Calculated properties

* RhAsO (P213): DFT-PBE atomic volume 13.7 Å^3/atom
* Mg<sub>9</sub>Se<sub>8</sub>I<sub>2</sub> (R-3m): DFT-r2SCAN optical dielectric constant 5.39
* K<sub>3</sub>Sn<sub>2</sub>GeSb<sub>3</sub> (P3m1): r2SCAN+rVV10, averaged at 300 K mean hole effective mass m<sub>h</sub>* 0.36 m_e
* BaC<sub>6</sub> (P6/mmm): DFT-PBEsol density ρ 4.10 g/cc, DOS at the Fermi level 0.24 per eV per atom
* YAlC (Cmcm): DFT-r2SCAN atomic volume 17.9 Å^3/atom
* Tl2HgGeS4 (I-42m): DFT-r2SCAN formation energy per atom -0.42 eV/atom
* KLi2As (Pmmn): the Wannier-Mott model (on r2SCAN's masses and permittivity) exciton Bohr radius (Wannier-Mott model) 16.8 angstrom, Wannier–Mott exciton Rydberg energy Ry* 0.080 eV
* Tl<sub>6</sub>TeS<sub>2</sub> (P31m): r2SCAN+rVV10 lowest optical phonon frequency at Γ 24 1/cm, max. Gamma-point phonon frequency (incl. LO/TO splitting) 211 1/cm